Calculated properties

Q: What does rev-vdW-DF2 give for Si-terminated TaSi$_{2}$(10-12) with an adlayer of CH (1.53 nm² cell) (remark: not checked against measurements; the surface itself rearranges)?
A: The average formation energy per adsorbate at a coverage of 7.9 nm⁻², relative to gas-phase CH$_{4}$ and H$_{2}$ is 1.17 eV, the average formation energy per adsorbate at a coverage of 9.8 nm⁻², relative to gas-phase CH$_{4}$ and H$_{2}$ is 1.29 eV and the average formation energy per adsorbate at a coverage of 10.5 nm⁻², relative to gas-phase CH$_{4}$ and H$_{2}$ is 1.32 eV.

Q: What does r²SCAN+rVV10//rev-vdW-DF2 give for CoSi(100) (Co/Si termination) with an N,N'-dimethylacetamidinate adlayer (1.56 nm² cell, Me-amd: N,N'-dimethylacetamidinate) (remark: not checked against measurements; the slab's lower magnetic state isn't used)?
A: The ΔE$_{f}$ per adsorbate at θ = 0.6 nm⁻² (ref. CH$_{4}$(g), NH$_{3}$(g), H$_{2}$(g)) is 2.79 eV, the ΔE$_{f}$ per adsorbate at θ = 1.3 nm⁻² (ref. CH$_{4}$(g), NH$_{3}$(g), H$_{2}$(g)) is 2.82 eV, the ΔE$_{f}$ per adsorbate at θ = 1.9 nm⁻² (ref. CH$_{4}$(g), NH$_{3}$(g), H$_{2}$(g)) is 2.85 eV, the ΔE$_{f}$ per adsorbate at θ = 2.6 nm⁻² (ref. CH$_{4}$(g), NH$_{3}$(g), H$_{2}$(g)) is 2.87 eV, the ΔE$_{f}$ per adsorbate at θ = 3.2 nm⁻² (ref. CH$_{4}$(g), NH$_{3}$(g), H$_{2}$(g)) is 3.14 eV and the ΔE$_{f}$ per adsorbate at θ = 3.8 nm⁻² (ref. CH$_{4}$(g), NH$_{3}$(g), H$_{2}$(g)) is 3.28 eV.

Q: What does optB88-vdW//rev-vdW-DF2 give for an adlayer of OH on Mo(111) (1.2 nm² cell) (remark: the surface itself rearranges; at best metastable in rev-vdW-DF2)?
A: The average formation energy per adsorbate at a coverage of 14.1 nm⁻², relative to gas-phase H$_{2}$O and H$_{2}$ is -1.12 eV.

Q: What does r²SCAN+rVV10//rev-vdW-DF2 give for an adlayer of OH on Si-terminated C54-TiSi2(111) (1.36 nm² cell) (remark: not checked against measurements; the surface itself rearranges)?
A: The average formation energy per adsorbate at a coverage of 6.6 nm⁻², relative to gas-phase H$_{2}$O and H$_{2}$ is -1.18 eV.

Q: What does RPBE//rev-vdW-DF2 give for a layer of Ta adatoms on the N-terminated ε-TaN(10-11) surface (1.12 nm² cell) (remark: not checked against measurements; at best metastable in rev-vdW-DF2)?
A: The average formation energy per adsorbate with respect to solid Ta, 15.2 adsorbates/nm² is 0.63 eV and the average formation energy per adsorbate with respect to solid Ta, 16.1 adsorbates/nm² is 0.89 eV.

Task: estimate the rev-vdW-DF2 result for layer of Si adatoms on the (211) surface of Ir (1.09 nm² cell).
Answer: average formation energy per adsorbate at a coverage of 0.9 nm⁻², relative to gas-phase SiH$_{4}$ and H$_{2}$ -2.46 eV, average formation energy per adsorbate at a coverage of 3.7 nm⁻², relative to gas-phase SiH$_{4}$ and H$_{2}$ -2.27 eV, average formation energy per adsorbate at a coverage of 5.5 nm⁻², relative to gas-phase SiH$_{4}$ and H$_{2}$ -2.01 eV, average formation energy per adsorbate at a coverage of 7.3 nm⁻², relative to gas-phase SiH$_{4}$ and H$_{2}$ -1.82 eV, average formation energy per adsorbate at a coverage of 9.1 nm⁻², relative to gas-phase SiH$_{4}$ and H$_{2}$ -1.66 eV and average formation energy per adsorbate at a coverage of 11.0 nm⁻², relative to gas-phase SiH$_{4}$ and H$_{2}$ -1.51 eV

Task: estimate the rev-vdW-DF2 result for the SiH$_{3}$(ads) layer on NiSi(010) (Ni/Si-term., b < a < c) (1.16 nm² cell) (remark: not checked against measurements).
Answer: average formation energy per adsorbate at a coverage of 3.5 nm⁻², relative to gas-phase SiH$_{4}$ and H$_{2}$ -0.92 eV, average formation energy per adsorbate at a coverage of 4.3 nm⁻², relative to gas-phase SiH$_{4}$ and H$_{2}$ -0.91 eV, average formation energy per adsorbate at a coverage of 5.2 nm⁻², relative to gas-phase SiH$_{4}$ and H$_{2}$ -0.89 eV and average formation energy per adsorbate at a coverage of 6.9 nm⁻², relative to gas-phase SiH$_{4}$ and H$_{2}$ -0.72 eV

Task: estimate the RPBE//rev-vdW-DF2 result for an adlayer of EtCp on Al/Co-terminated CoAl(110) (0.91 nm² cell) (remark: not checked against measurements; lies above a mixture of thinner and denser layers in rev-vdW-DF2).
Answer: average formation energy per adsorbate at a coverage of 3.3 nm⁻², relative to gas-phase CH$_{4}$ and H$_{2}$ 8.68 eV

Q: What does RPBE//rev-vdW-DF2 give for an adlayer of WCp on W(110) (1.78 nm² cell) (remark: not checked against measurements)?
A: The average formation energy per adsorbate at a coverage of 5.1 nm⁻², relative to bulk W and gas-phase CH$_{4}$ and H$_{2}$ is 7.23 eV.

Q: What does RPBE//rev-vdW-DF2 give for O adatoms on the Si-terminated (011) surface of MnP-type RhSi (axes b < a < c) (1.58 nm² cell) (remark: not checked against measurements; the surface itself rearranges; lies above a mixture of thinner and denser layers in rev-vdW-DF2)?
A: The integral formation energy per adsorbate at 5.1 nm⁻², referred to gaseous O$_{2}$ is -2.00 eV and the integral formation energy per adsorbate at 7.6 nm⁻², referred to gaseous O$_{2}$ is -2.16 eV.

Task: estimate the rev-vdW-DF2 result for an adlayer of Cp on Ru(10-11) (1.59 nm² cell) (remark: not checked against measurements; a forced packing, past saturation).
Answer: average formation energy per adsorbate at a coverage of 4.4 nm⁻², relative to gas-phase CH$_{4}$ and H$_{2}$ 4.55 eV

Task: estimate the RPBE//rev-vdW-DF2 result for an adlayer of CH3O on Ru/Si-terminated CsCl-type RuSi(110) (0.97 nm² cell) (remark: not checked against measurements).
Answer: ΔE$_{f}$ per adsorbate at θ = 1.0 nm⁻² (ref. CH$_{4}$(g), H$_{2}$O(g), H$_{2}$(g)) 1.17 eV, ΔE$_{f}$ per adsorbate at θ = 2.1 nm⁻² (ref. CH$_{4}$(g), H$_{2}$O(g), H$_{2}$(g)) 1.34 eV, ΔE$_{f}$ per adsorbate at θ = 4.1 nm⁻² (ref. CH$_{4}$(g), H$_{2}$O(g), H$_{2}$(g)) 1.37 eV, ΔE$_{f}$ per adsorbate at θ = 5.1 nm⁻² (ref. CH$_{4}$(g), H$_{2}$O(g), H$_{2}$(g)) 1.43 eV, ΔE$_{f}$ per adsorbate at θ = 6.2 nm⁻² (ref. CH$_{4}$(g), H$_{2}$O(g), H$_{2}$(g)) 1.44 eV and ΔE$_{f}$ per adsorbate at θ = 8.2 nm⁻² (ref. CH$_{4}$(g), H$_{2}$O(g), H$_{2}$(g)) 1.57 eV